Computed values

r2SCANh gives ordered ZnS0.4Te0.6 (Imm2) a calculated E_g^dir of 1.919 eV.